PBEsol predicts that Cs₂PtF₄Cl₂ (I4/mmm, No. 139) (-2% uniaxial strain along [001]) has a strain energy per atom of 0.387 meV per atom and a uniaxial stress (tension positive) of -0.277 GPa. PET-OMAD-S (machine-learned potential) gives Ga₂AlP₂As (Cm, No. 8) (+0.8% uniaxial strain along [100]) a strain energy per atom of 0.450 meV per atom and a uniaxial stress (tension positive) of 0.872 GPa. GFN1-xTB (tight binding) gives zinc blende boron monoarsenide (+3.38% shear strain between [110] and [001]) a strain energy per atom of 7.162 meV per atom and a shear stress of 5.195 GPa. r2SCAN predicts that beta-strontium carbodiimide (R-3m, No. 166) (+3.6% shear strain between [11-20] and [0001]) has a strain energy per atom of 0.276 meV per atom and a shear stress of 0.141 GPa. r2SCAN+rVV10 predicts that MgZrN₂ (R-3m, No. 166) (-3% biaxial strain in the (0001) plane) has a strain energy per atom of 36.69 meV per atom and an avg. in-plane stress (+ = tension) of -17.81 GPa. PET-OMAD-S+D3(BJ) (machine-learned potential) gives Ca5Se4Te (I4/m) (-2% biaxial strain in the (001) plane) a strain energy per atom of 9.532 meV per atom and an avg. in-plane stress (+ = tension) of -3.203 GPa. CHGNet 0.3.0 (machine-learned potential) gives LiSrP (P-6m2, No. 187) (-1.2% biaxial strain in the (11-20) plane) a strain energy per atom of 1.260 meV per atom and an avg. in-plane stress (+ = tension) of -0.823 GPa. r2SCAN+rVV10 predicts that chalcostibite copper antimony disulphide (+1% uniaxial strain along [001]) has a strain energy per atom of 0.389 meV per atom and a uniaxial stress (tension positive) of 0.597 GPa. PET-OMAD-S (machine-learned potential) predicts that KSrRhH₆ (F-43m, No. 216) (+1% biaxial strain in the (110) plane) has a strain energy per atom of 0.529 meV per atom and an avg. in-plane stress (+ = tension) of 0.643 GPa. r2SCAN predicts that Al₆Si₅ (R-3c, No. 167) (-2.4% biaxial strain in the (0001) plane, other dimensions held) has a strain energy per atom of 13.94 meV per atom and an avg. in-plane stress (+ = tension) of -5.057 GPa. PET-OMat-S (machine-learned potential) predicts that Sn₆STe₅ (P-3m1, No. 164) (-3% biaxial strain in the (10-10) plane) has a strain energy per atom of 9.269 meV per atom and an avg. in-plane stress (+ = tension) of -1.621 GPa. PBEsol+D3(BJ) gives tetragonal barium dioxide (+1.5% uniaxial strain along [110], other dimensions held) a strain energy per atom of 1.616 meV per atom and a uniaxial stress (tension positive) of 2.392 GPa. r2SCAN+rVV10 predicts that boron nitride (Fmm2, No. 42) (-1% biaxial strain in the (010) plane) has a strain energy per atom of 6.641 meV per atom and an avg. in-plane stress (+ = tension) of -11.86 GPa. PET-OMAD-S+D3(BJ) (machine-learned potential) gives Be₂Hg₄TeSe₅ (Cm, No. 8) (-4.5% biaxial strain in the (001) plane, other dimensions held) a strain energy per atom of 45.89 meV per atom and an avg. in-plane stress (+ = tension) of -7.440 GPa. rigid-ion Morse (force field) gives ordered Sr₀.₅Ca₀.₅O (I4₁/amd, No. 141) (+1.5% uniaxial strain along [110]) a strain energy per atom of 1.102 meV per atom and a uniaxial stress (tension positive) of 1.555 GPa. r2SCAN predicts that In₅GaAsPSb₄ (Cm, No. 8) (+1% uniaxial strain along [100]) has a strain energy per atom of 0.503 meV per atom and a uniaxial stress (tension positive) of 0.518 GPa. WC gives Ag₂InBS₄ (I-4, No. 82) (+2% biaxial strain in the (001) plane) a strain energy per atom of 3.187 meV per atom and an avg. in-plane stress (+ = tension) of 1.320 GPa. PET-OMat-S (machine-learned potential) gives Cd5S4Se (Cm) (+4.5% uniaxial strain along [010], other dimensions held) a strain energy per atom of 12.94 meV per atom and a uniaxial stress (tension positive) of 3.328 GPa. r2SCAN+D3(BJ)-ATM gives BaAu₂O₄ (I4₁/a, No. 88) (-1.2% uniaxial strain along [001]) a strain energy per atom of 1.141 meV per atom and a uniaxial stress (tension positive) of -1.974 GPa. rev-vdW-DF2 gives Cs₃RbLi₂P₂ (Pm, No. 6) (+3% uniaxial strain along [100], other dimensions held) a strain energy per atom of 2.053 meV per atom and a uniaxial stress (tension positive) of 0.603 GPa. vdW-DF3-opt2 gives Cu₃VS₃Se (R3m, No. 160) (+1.5% uniaxial strain along [11-20]) a strain energy per atom of 0.557 meV per atom and a uniaxial stress (tension positive) of 0.889 GPa. LDA predicts that strontium carbonate (R3m, No. 160) (-1.5% uniaxial strain along [0001]) has a strain energy per atom of 0.517 meV per atom and a uniaxial stress (tension positive) of -0.630 GPa. rev-vdW-DF2 gives Ba4SrTe5 (R-3m) (+3.6% uniaxial strain along [0001]) a strain energy per atom of 6.158 meV per atom and a uniaxial stress (tension positive) of 1.345 GPa. PET-MAD-S 1.6 (machine-learned potential) predicts that In₂Al₂P₃As (P-4m2, No. 115) (+1.5% uniaxial strain along [110]) has a strain energy per atom of 1.199 meV per atom and a uniaxial stress (tension positive) of 1.069 GPa.